compound & symmetry & system & functional & result \\
\hline
InGa$_{2}$Al$_{3}$N$_{6}$ & Cm & +1.5% strain applied along the [100] axis & MACE-MPA-0 (machine-learned potential) & strain energy 2.259 meV atom⁻¹; uniaxial stress (+ tensile, − compressive) 4.132 GPa \\
antiperovskite Y$_{3}$InC & - & (110)-plane biaxial strain: +2.4% & DFT (r2SCAN) & strain energy 15.90 meV atom⁻¹; ⟨σ$_{∥}$⟩ (tension positive) 4.309 GPa \\
silica & P6$_{2}$22 & +1.5% [1-100] uniaxial strain, lateral dimensions fixed & DFT (PBEsol) & strain energy 1.705 meV atom⁻¹; uniaxial stress (+ tensile, − compressive) 2.963 GPa \\
Cu$_{4}$OS & P-43m & -2% strain applied along the [111] axis & PBE+D3(BJ) & strain energy -0.051 meV atom⁻¹; uniaxial stress (+ tensile, − compressive) 0.044 GPa \\
orthorhombic calcium hydride & - & (010)-plane biaxial strain: -0.8% & PET-OMat-S (machine-learned potential) & strain energy 0.530 meV atom⁻¹; ⟨σ$_{∥}$⟩ (tension positive) -0.879 GPa \\
hexagonal sodium antimonide & - & +2% strain applied along the [1-100] axis & DFT (PBEsol) & strain energy 0.859 meV atom⁻¹; uniaxial stress (+ tensile, − compressive) 0.697 GPa \\
Sb$_{2}$STe$_{2}$ & - & free-standing 2D crystal, strained +1.5% along both in-plane axes & LAK & strain energy 3.337 meV atom⁻¹; average in-plane stress (tensile positive) 1.139 N/m \\
HfTi3O8 & C2/m & +1% biaxial strain in the (100) plane & PET-OMAD-S (machine-learned potential) & strain energy 2.095 meV atom⁻¹; ⟨σ$_{∥}$⟩ (tension positive) 3.167 GPa \\
ZrTi3Si4 & Pm & +1.5% biaxial strain in the (001) plane, other dimensions held & PET-OMat-S (machine-learned potential) & strain energy 7.438 meV atom⁻¹; ⟨σ$_{∥}$⟩ (tension positive) 4.864 GPa \\
CoNiTi$_{2}$O$_{6}$ & R3 & +2.25% shear deformation between [1-100] and [11-20] & rigid-ion Morse (force field) & strain energy 1.638 meV atom⁻¹; shear stress 2.222 GPa \\
InAlSb$_{2}$ & Cm & -2% strain applied along the [001] axis & MACE-MPA-0 (machine-learned potential) & strain energy 2.030 meV atom⁻¹; uniaxial stress (+ tensile, − compressive) -0.975 GPa \\
Co$_{3}$NiSi$_{8}$ & Pm-3m & +2.4% strain applied along the [001] axis & GFN1-xTB (tight binding) & strain energy 0.442 meV atom⁻¹; uniaxial stress (+ tensile, − compressive) 0.500 GPa \\
Li$_{2}$HfWO$_{6}$ & R3 & -4.5% strain applied along the [0001] axis & DFT (PBE) & strain energy 14.30 meV atom⁻¹; uniaxial stress (+ tensile, − compressive) -8.947 GPa \\
Co$_{2}$Ag$_{2}$In$_{3}$Al$_{3}$ & Pm & (001) biaxial strain, ε$_{∥}$ = -4.5%, ε$_{⊥}$ = 0 & PET-OMat-S (machine-learned potential) & strain energy 54.18 meV atom⁻¹; ⟨σ$_{∥}$⟩ (tension positive) -11.80 GPa \\
VTiCN & P4/mmm & +1.2% shear deformation between [001] and [110] & SevenNet-0 (machine-learned potential) & strain energy 0.371 meV atom⁻¹; shear stress 1.036 GPa \\
lanthanum lutetium oxide & C2/m & +1% strain applied along the [100] axis & DFT (r2SCAN) & strain energy 0.344 meV atom⁻¹; uniaxial stress (+ tensile, − compressive) 1.029 GPa \\